First-principles data

[HSE] orthorhombic AgInS2(100) surface, 14.0 Å thick film: surface energy per unit area = 0.40 J m-2
[GGA-PBEsol] VMo4(100) surface (C2/m), 6.3 Å thick film: D(E) averaged from about 0.2 eV below to about 0.2 eV above E_F = 0.926 states/eV per atom
[GGA-PBEsol] CaSb2 (Fddd), Bi_Sb (next to 4 Ca and 8 Sb), sublattice concentration 1/16: unit-cell edge length a = 6.280 Å, b = 6.287 Å, c-axis lattice parameter = 33.19 Å, average distance from the dopant site to its 12 nearest neighbors = 3.450 Å, volume change per atom = 0.706 %
[r²SCAN] γ-MoC (P-6m2), vanadium substitutional on Mo, sublattice concentration 1/18: substitution energy = 0.04 eV